Simulation summary

PBEsol ΔSCF on r2SCAN+rVV10 geometries gives a surface O atom (bonded to 2 H and Zn; donating an H bond to O; 0.6 Å above the adsorbate-free surface's top heavy atom) beside intact adsorbed acetylacetone (enol) on hydroxylated w-ZnO(0001) with a bridging OH coverage of 5.6 nm⁻² (coverage = 0.92/nm2) (remark: the slab has an unscreened polarization field; the slab's own field lowers the top's lines by roughly 0.2 eV against the substrate's; at best metastable, as a reacted form is lower; a bond of the surface opens) an O 1s binding energy (referenced to the vacuum level of the adsorbate-free surface, calibrated to one measured line) of 536.37 eV and an O 1s relative binding energy (substrate line set to zero) of 2.84 eV.

HSE06 ΔSCF on r2SCAN+rVV10 geometries gives a surface O atom (bonded to 5 Mg, and to Si of the adsorbate; 0.1 Å above the adsorbate-free surface's top heavy atom) beside intact adsorbed SiH2(NEt2)2 on bare, unpassivated (100) MgO (coverage = 0.57/nm2) (remark: its lab check passed, but had no case like this) an O 1s binding energy (referenced to the vacuum level of the adsorbate-free surface, calibrated to one measured line) of 535.02 eV and an O 1s relative binding energy (substrate line set to zero) of 1.33 eV.

PBEsol ΔSCF on r2SCAN+rVV10 geometries predicts that a surface O atom (bonded to 2 Hf, and to Ga of the adsorbate; 0.7 Å below the adsorbate-free surface's top heavy atom) beside the adsorbed product of the step O-H* + O-Ga(OH)2* → (O)2Ga(OH)* + H2O (earlier: GaMe3 binds at O-H and loses Me as CH4, then H2O replaces the grafted group's Me with OH, releasing CH4 (twice)) on hydroxylated m-HfO₂(1̄11) slab with 2.3 singly coordinated and 2.3 bridge-bonded OH groups per nm² of surface (coverage = 0.76/nm2) (remark: its lab check passed, but had no case like this; the product may have lower forms) has an O 1s binding energy (referenced to the vacuum level of the adsorbate-free surface, calibrated to one measured line) of 535.35 eV and an O 1s relative binding energy (substrate line set to zero) of 0.00 eV.

PBEsol ΔSCF on r2SCAN geometries predicts that an O atom (bonded to 1 Al at 1.82 Å and 2 Hf at 2.06 to 2.10 Å; bonded to the added Al; 1.8 Å into the monoclinic HfO2(001) from the electrode's outer plane) at Al on Ti's site (in the electrode's outer plane) in a stack of monoclinic HfO₂(001) film with Ti₃AlC(001) top and bottom electrodes (remark: atoms' shifts narrowly missed their lab check; one small model of the interface; the stack's own moments are left out; the oxide's binding energies are probably too high) has a Fermi-level-referenced O 1s binding energy (calibrated with one measured line) of 531.20 eV.

HSE06 ΔSCF on r2SCAN+rVV10 geometries predicts that an O atom (bonded to C and Si; accepting an H bond from O) of intact adsorbed Si(nPr)(OMe)3 on anatase TiO₂(001) hydroxylated to 4.7 terminal OH groups/nm² (coverage = 0.78/nm2) (remark: its lab check passed, but had no case like this; the real surface's full reconstruction is left out) has an O 1s binding energy (referenced to the vacuum level of the adsorbate-free surface, calibrated to one measured line) of 537.63 eV and an O 1s relative binding energy (substrate line set to zero) of 1.88 eV.

HSE06 ΔSCF on r2SCAN+rVV10 geometries gives a surface O atom (bonded to H and Ga, and to Ga of the adsorbate; 0.3 Å below the adsorbate-free surface's top heavy atom) beside the adsorbed product of the step O-GaMe2* + H2O → O-GaMe(OH)* + CH4 (earlier: GaMe3 binds at O-H and loses Me as CH4) on OH-covered β-Ga₂O₃(010) (terminal hydroxyl density 5.8 nm⁻², bridging hydroxyl density 5.8 nm⁻²) (coverage = 0.73/nm2) (remark: its lab check passed, but had no case like this; the product may have lower forms) an O 1s binding energy (referenced to the vacuum level of the adsorbate-free surface, calibrated to one measured line) of 537.90 eV and an O 1s relative binding energy (substrate line set to zero) of 2.15 eV.

PBEsol ΔSCF on r2SCAN+rVV10 geometries gives an O atom (in ClMoO2; bonded to Mo, and to Y of the surface) of reacted MoO2Cl2 (split into ClMoO2 (on O and Y) and Cl (on Y)) on fluorinated bixbyite Y2O3(111), with 3.1 bridging F per nm² (coverage 0.52 per nm²) (remark: its lab check passed, but had no case like this; other products may be lower; less sure, as electrons probably drifted into a level that the hole pulls down) an O 1s binding energy (referenced to the vacuum level of the adsorbate-free surface, calibrated to one measured line) of 536.41 eV and an O 1s relative binding energy (substrate line set to zero) of 2.19 eV.

HSE06 ΔSCF on r2SCAN+rVV10 geometries predicts that a surface O atom (bonded to 2 Al, and to Al of the adsorbate; 0.1 Å below the adsorbate-free surface's top heavy atom; one of 2 alike) beside the adsorbed product of the step O-H* + O-AlMe(OiPr)* → (O)2Al(OiPr)* + CH4 (earlier: AlMe2(OiPr) monomer binds at O-H and loses Me as CH4) on hydroxylated (0001) surface of α-Al₂O₃ with a bridging OH density of 15.3 nm⁻² (coverage = 0.73/nm2) (remark: its lab check passed, but had no case like this; the product may have lower forms) has an O 1s binding energy (referenced to the vacuum level of the adsorbate-free surface, calibrated to one measured line) of 533.92 eV and an O 1s relative binding energy (substrate line set to zero) of -0.23 eV.

r2SCAN ΔSCF on r2SCAN+rVV10 geometries gives a surface O atom (bonded to Si, and to B of the adsorbate; 0.5 Å below the adsorbate-free surface's top heavy atom; one of 2 alike) beside the adsorbed product of the step O-H* + O-B(OH)2* → (O)2B(OH)* + H2O (earlier: BCl3 binds at O-H and loses Cl as HCl, then H2O replaces the grafted group's Cl with OH, releasing HCl (twice)) on amorphous SiO2 with 4.1 OH per nm² (coverage 0.69 per nm²) (remark: its lab check passed, but had no case like this; one small patch, and a learned potential made the glass; the surface is metastable, as it has a lower form; the product may have lower forms) an O 1s binding energy (referenced to the vacuum level of the adsorbate-free surface, calibrated to one measured line) of 538.58 eV, an O 1s relative binding energy (substrate line set to zero) of 0.37 eV, an O 1s core-level shift excluding final-state screening, relative to the same line of the substrate of 0.00 eV and a screening component of the substrate-referenced oxygen 1s binding-energy shift of 0.37 eV.

RPBE ΔSCF on r2SCAN+rVV10 geometries gives an O atom (in C5MoO5; bonded to C and Mo) of reacted Mo(CO)6 (split into C5MoO5 (on Ni) and CO (on Ni)) on bare (111)-oriented nickel surface (coverage = 1.20/nm2) (remark: its lab check passed, but had no case like this; other products may be lower) an O 1s BE (vs. E_F, one-point calibration to experiment) of 531.05 eV.

HSE06 ΔSCF on r2SCAN+rVV10 geometries gives a surface O atom (bonded to H and Al, and to Zr of the adsorbate; donating an H bond to O; level with the adsorbate-free surface's top heavy atom; one of 3 alike) beside intact adsorbed ZrCl4 on AlN(0001), with OH on three in four of the top Al atoms and H2O on the rest (coverage 1.00 per nm²) (remark: its lab check passed, but had no case like this; the slab has an unscreened polarization field; the surface is metastable, as it has a lower form; partly dissociated, with a bond stretched by over 18%; the slab's own field lowers the top's lines by roughly 0.55 eV against the substrate's; a bond of the surface opens) an O 1s binding energy (referenced to the vacuum level of the adsorbate-free surface, calibrated to one measured line) of 536.47 eV.

PBEsol ΔSCF on r2SCAN+rVV10 geometries gives an O atom (bonded to C, and to Ru of the surface; one of 4 alike) of intact adsorbed dicobalt hexacarbonyl tert-butylacetylene on bare (0001)-oriented ruthenium surface (coverage = 0.63/nm2) (remark: its lab check passed, but had no case like this; partly dissociated, with a bond stretched by over 18%) an O 1s BE (vs. E_F, one-point calibration to experiment) of 530.90 eV.

PBEsol ΔSCF on r2SCAN+rVV10 geometries gives an O atom (in a molecule with no bond to the surface; bonded to H and C; donating an H bond to O) of intact adsorbed CF3COOH on Si(100)-(2×1) with every dimer capped by one OH and one H, the OH groups aligned on one side of the row (coverage = 0.85/nm2) (remark: the surface is metastable, as it has a lower form; at best metastable, as a reacted form is lower; less sure, as electrons probably drifted into a level that the hole pulls down) an O 1s binding energy (referenced to the vacuum level of the adsorbate-free surface, calibrated to one measured line) of 538.54 eV.

HSE06 ΔSCF on r2SCAN+rVV10 geometries gives an O atom (bonded to C) of intact adsorbed CO on bare monoclinic ZrO2(-111) (coverage 0.75 per nm²) (remark: its lab check passed, but had no case like this; less sure, as electrons probably drifted into a level that the hole pulls down) an O 1s binding energy (referenced to the vacuum level of the adsorbate-free surface, calibrated to one measured line) of 540.96 eV and an O 1s relative binding energy (substrate line set to zero) of 5.78 eV.

r2SCAN ΔSCF gives an O atom (bonded to 1 Si at 1.64 Å and 2 W at 2.07 to 2.20 Å; 2.5 Å from the defect's centre; 1.6 Å into the amorphous SiO2 from the electrode's outer plane) at a W vacancy (in the electrode's outer plane) in a stack of amorphous SiO₂ layer between (110)-oriented tungsten electrodes with an additional 1.8 oxygen atoms per square nanometre (remark: atoms' shifts narrowly missed their lab check; one small model of the interface; the stack has a lower, rebuilt form; the oxide's binding energies are probably too high) a Fermi-level-referenced O 1s binding energy (calibrated with one measured line) of 531.44 eV.

r2SCAN ΔSCF gives an O atom (bonded to 1 Si at 1.57 Å and 1 La at 2.19 Å with an angle of 148°; bonded to the added La; 3.7 Å into the amorphous SiO2 from the electrode's outer plane) at La on Si's site (2.8 Å into the amorphous SiO2 from the electrode's outer plane) in a stack of amorphous SiO2 between Ru(0001) electrodes with 1.1 more O per nm² (remark: atoms' shifts narrowly missed their lab check; one small model of the interface; the oxide's binding energies are probably too high) a Fermi-level-referenced O 1s binding energy (calibrated with one measured line) of 530.19 eV.

PBEsol ΔSCF on r2SCAN+rVV10 geometries predicts that a surface O atom (bonded to H and Si, and to Hf of the adsorbate; donating an H bond to O; 1.3 Å below the adsorbate-free surface's top heavy atom) beside intact adsorbed Hf(OMe)4 on amorphous Si2N2O with 1.7 NH2, 3.4 OH and 3.4 NH per nm² (coverage 0.85 per nm²) (remark: its lab check passed, but had no case like this; one small patch, and a learned potential made the glass; the surface is metastable, as it has a lower form) has an O 1s binding energy (referenced to the vacuum level of the adsorbate-free surface, calibrated to one measured line) of 537.23 eV and an O 1s relative binding energy (substrate line set to zero) of 0.88 eV.

HSE06 ΔSCF on r2SCAN+rVV10 geometries gives a surface O atom (bonded to H and 3 La; 0.3 Å below the adsorbate-free surface's top heavy atom; one of 2 alike) beside reacted SiCl4 (split into Cl3Si (on O) and Cl (on La)) on hydroxylated h-La₂O₃(0001) with 10.0 OH nm⁻² (coverage = 0.83/nm2) (remark: its lab check passed, but had no case like this; one of several forms of this termination; the surface is metastable, as it has a lower form; other products may be lower; a little less sure, as it converged slowly) an O 1s binding energy (referenced to the vacuum level of the adsorbate-free surface, calibrated to one measured line) of 534.13 eV.

r2SCAN ΔSCF on r2SCAN+rVV10 geometries gives an O atom (bonded to H and C, and to Al of the surface) of intact adsorbed hexafluoroacetylacetone (enol) on bare Al(111) (coverage 0.91 per nm²) (remark: its lab check passed, but had no case like this) an O 1s BE (vs. E_F, one-point calibration to experiment) of 533.86 eV.

PBEsol ΔSCF on r2SCAN+rVV10 geometries predicts that an O atom (in ClMoO2; bonded to Mo) of the adsorbed product of the step MoO2Cl2 → MoO2Cl* + Cl* on bare (111)-oriented silver surface (coverage = 0.87/nm2) (remark: its lab check passed, but had no case like this; the product may have lower forms) has an O 1s BE (vs. E_F, one-point calibration to experiment) of 530.13 eV.

PBEsol ΔSCF on r2SCAN+rVV10 geometries gives an O atom (bonded to H and C; donating an H bond to N) of intact adsorbed hexafluoroacetylacetone (enol) on bare, unpassivated (101̄0) GaN (coverage = 1.01/nm2) (remark: its lab check passed, but had no case like this; at best metastable, as a reacted form is lower) an O 1s binding energy (referenced to the vacuum level of the adsorbate-free surface, calibrated to one measured line) of 536.57 eV.

HSE06 ΔSCF on r2SCAN+rVV10 geometries predicts that a surface O atom (bonded to C of the adsorbate; accepting an H bond from O; 0.6 Å above the adsorbate-free surface's top heavy atom) beside reacted CO (turned into CHO2 (with OH from the slab, on Ge)) on Ge(100)-(2×1), with one OH and one H on each dimer, and every OH on the same side of the row (coverage 0.78 per nm²) (remark: other products may be lower; less sure, as electrons probably drifted into a level that the hole pulls down) has an O 1s binding energy (referenced to the vacuum level of the adsorbate-free surface, calibrated to one measured line) of 536.62 eV.

r2SCAN ΔSCF on r2SCAN+rVV10 geometries gives a surface O atom (bonded to 3 In, and to Al of the adsorbate; 0.4 Å below the adsorbate-free surface's top heavy atom) beside the adsorbed product of the step O-H* + AlCl3 → O-AlCl2* + HCl on hydroxylated bixbyite In2O3(111), with 3.4 bridging OH per nm² (coverage 0.56 per nm²) (remark: its lab check passed, but had no case like this; the product may have lower forms) an O 1s binding energy (referenced to the vacuum level of the adsorbate-free surface, calibrated to one measured line) of 534.59 eV, an O 1s relative binding energy (substrate line set to zero) of 0.72 eV, an O 1s core-level shift excluding final-state screening, relative to the same line of the substrate of 0.20 eV and a screening component of the substrate-referenced oxygen 1s binding-energy shift of 0.52 eV.

PBEsol ΔSCF on r2SCAN+rVV10 geometries gives an O atom (bonded to Mo) of intact adsorbed MoOCl4 on bare Rh(111) (coverage 1.01 per nm²) (remark: its lab check passed, but had no case like this; at best metastable, as a reacted form is lower; a charge-transfer final state, so the main line may lie higher) an O 1s BE (vs. E_F, one-point calibration to experiment) of 530.21 eV.